{"compound": "rhombohedral CaNa2Sb4O12", "space_group": "No. 148", "method": "DFT-r2SCAN", "formation enthalpy [eV atom⁻¹]": -1.92}
{"compound": "monoclinic-phase ZrO2 after incorporation of 1 carbon, 1 nitrogen and 1 hydrogen atoms and loss of 1 O (structure no. 440080)", "method": "DFT-r2SCAN", "E_rel (start = 0) [eV]": -0.60}